| formula | space group | case | functional | result |
|---|---|---|---|---|
| trimolybdenum silicide | Pm3̄n | bound N–vacancy pair, with the vacancy on the Si site,, N neighboring 4 Mo, after a single Mo hop from its own site to one normally held by Si | r2SCAN | nearest N–Mo separation 1.98 Å; N–vacancy distance (vacancy on the nearest ideal Mo site) 1.21 Å |
| molybdenum | Im3̄m | pair of substitutional copper (replacing molybdenum) and interstitial nitrogen atoms, supercell of 108 sites, pair distance 2.49 Å, 2 shared host neighbours, N with 5 neighbouring Mo | r2SCAN | nearest N–Mo separation 1.92 Å |